Calculated properties

## tetragonal In5AsSb4 (I-4)
AM05 results
cell volume per atom: 34 A^3/atom